Computed values

crystal & space group & case & theory & remark & result \\
\hline
β-Si$_{3}$N$_{4}$(10$\bar{1}$0) with surface densities of 4.5 nm⁻² for NH$_{2}$ and 4.5 nm⁻² for NH & - & band of the symmetric N-H stretch of hydrogen-bonded NH2 bonded to Si (4 modes per cell) at the reacting site before the step N-H* + Hf(NMe2)4 → N-Hf(NMe2)3* + HNMe2, 1.3 nm² cell & r2SCAN+rVV10 & such values missed their lab check in r2SCAN+rVV10 & lower end of the band's harmonic frequency range 3422 cm-1; max. harmonic freq. in the band 3432 cm-1 \\
monoclinic HfO$_{2}$ & No. 14 & vacancy–silicon defect pair (V$_{Hf}$–Si$_{Hf}$), charge -3, C1 symmetry & HSE06 at r2SCAN's lattice & - & mean Si–O distance (defect Si to 2 O neighbours) 1.580 Å \\